BEEF-vdW predicts that BaFeO3 [No. 221] (biaxially strained by -2.25% in the (001) plane) has a density of states N(E) averaged over approximately EF ± 0.2 eV of 0.241 states/eV per atom, a spin polarisation in the vicinity of the Fermi level of -17.70 %, a maximum atom-resolved spin moment of 2.916 Bohr magnetons, an energy relative to the unstrained structure of 9.863 meV/atom and an average in-plane normal stress (+ tensile, − compressive) of -5.784 GPa. optB88-vdW predicts that S2Zr [No. 186] (with the lattice vectors of VS2) has a density of states N(E) averaged over approximately EF ± 0.2 eV of 0.293 states/eV per atom. vdW-DF3-opt1 predicts that CuIr2W [No. 139] has a density of states N(E) averaged over approximately EF ± 0.2 eV of 0.430 states/eV per atom and an average vF of 5.958 10⁵ m/s. r²SCAN+SOC predicts that LiTe2Ti [No. 164] has a density of states N(E) averaged over approximately EF ± 0.2 eV of 0.482 states/eV per atom, a maximum atom-resolved spin moment of 0.924 Bohr magnetons and a largest orbital moment magnitude on any atom of 0.028 Bohr magnetons.